PBEsol predicts that wurtzite BeO with Zn on 16.7% of the cation sites (stress-free, one quasi-random Be40Zn8O48 cell) (remark: not checked against measurements) has a clamped static relative permittivity perpendicular to the c axis of 7.64, a static dielectric constant parallel to c at constant strain, ε∥^S of 8.55, an ε∞,⊥ of 3.35 and an εzz^∞ (z ∥ c) of 3.43.
r2SCAN+rVV10 predicts that wurtzite GaN alloyed with Lu at 16.7% of the cation sites ((0001) film at -1% biaxial strain, one quasi-random Ga40Lu8N48 cell) (remark: not checked against measurements) has a clamped static relative permittivity perpendicular to the c axis of 9.85 and a static dielectric constant parallel to c at constant strain, ε∥^S of 11.36.
r2SCAN+rVV10 predicts that wurtzite Al0.67Sc0.33N with La on 16.7% of the cation sites (stress-free, one quasi-random Al24Sc16La8N48 cell) has a clamped static relative permittivity perpendicular to the c axis of 13.52 and a static dielectric constant parallel to c at constant strain, ε∥^S of 16.73.
LDA predicts that wurtzite GaN co-doped with Ca (4.17% of cation sites) and Si (4.17% of cation sites) (stress-free, one quasi-random Ga44Ca2Si2N48 cell) (remark: not checked against measurements) has a clamped static relative permittivity perpendicular to the c axis of 9.90 and a static dielectric constant parallel to c at constant strain, ε∥^S of 10.88.